DFT results

According to r²SCAN+rVV10, AlTl₂NaF₆ (110) (Fm-3m) (5.9 Å film) has an EA of 2.47 eV.
According to hybrid DFT (HSE06), Ca₂MgSbBi (100) (Cmc2₁) (9.4 Å film) has an EA of 3.27 eV.
At the HSE03 level, LiCsTeCl₆ (11-20) (P312) (6.6 Å film) shows an EA of 4.70 eV.
At the r²SCAN+D4 level, Ag₂SO₃ (001) (P2₁/c) (14.1 Å film) shows an EA of 3.45 eV.
At the MGGAC level, Al₂YbGe₂ (0001) (P-3m1) (6.7 Å film) (remark: 4f levels left out) shows an EA of 3.82 eV.
According to BEEF-vdW, the (010) surface of PbSn5Se6 (C2/m) (12.7 Å film) has an EA of 4.09 eV.
At the EV93 level, a 2D slab of CuGeO₃ (C2/m) (2 layers) (remark: not the ground state) shows an EA of 5.29 eV.
According to SCAN+rVV10, the (010) surface of Cd4HgS3Te2 (Cm) (4.3 Å film) has an EA of 3.64 eV.
According to hybrid DFT (HSE06), ordered Mg₀.₅Hg₀.₅S (110) (Pmc2₁) (10.6 Å film) has an EA of 4.04 eV.
According to DFT (r2SCAN), Rb₂SiH₅F (100) (I4mm) (8.6 Å film) has an EA of 1.35 eV.
According to DFT-PBEsol, the (311) surface of diamond cubic Si (Fd-3m) (16.4 Å film, hydrogen-capped) has an EA of 3.95 eV.
At the DFT (LDA) level, a sheet of MoSSe (R3m) (2 layers) (remark: doubtful) shows an EA of 3.88 eV.